First-principles data

An O atom (bonded to 1 In, 1 Ga and 1 Zn; 3.47 Å from the defect) at an O vacancy (charge +2; the missing O was bonded to 2 In and 2 Zn; nearest metals In at 2.0 Å, Zn at 2.2 Å, Zn at 2.3 Å, Ga at 3.4 Å and Ga at 3.8 Å) in amorphous InGaZnO4 of low density (5.24 g/cm³) was studied in LAK on r2SCAN geometries (remark: such values missed their lab check; a learned potential made the glass; includes a lasting rearrangement of the glass), where its C_Q(¹⁷O) equals 3.92 MHz.